Calculations on Pb$_2$Bi$_2$S$_5$ (P3m1, trigonal) (P3m1 order with 36% unlike pairs) with HSE (remark: doubtful: it includes the strain energy of another functional's geometry) yield an energy per atom referenced to the P$\bar{3}$m1-ordered phase with 29% unlike pairs of 23.99 meV/atom.